Computed values

DFT-r2SCAN gives C substituting for Si at the Σ3 (112)[1-10] symmetric tilt grain boundary in fluorite CoSi2 (0.96 solute atoms per nm²) (remark: not checked against measurements) a segregation energy at the most favorable site relative to the corresponding bulk CoSi$_{2}$ site, negative if segregating of -0.88 eV.